r2SCAN+D3(BJ) run on Hf₃S₂Se₆V (Cm, #8), ultrathin sheet, 2 monolayers finished: net magnetic moment μ = 0.09 μB/atom
DFT-PBEsol run on Ga₃PtZr₄ (P4/mmm, #123) finished: volume per atom = 18.0 Å³ per atom
rSCAN run on BaBiCa₂PbSSb (I4mm, #107) finished: effective mass of electrons = 0.32 m₀
HISS run on magnesium orthosilicate (Fddd, #70), (001) face, 10.8 Å slab finished: calculated E_g = 6.00 eV [measured: bulk Mg2SiO4 (forsterite, Pnma): optical gap = 7.5 eV (single crystal, onset of absorption, possibly excitonic, band gap may be higher, optical transmission)]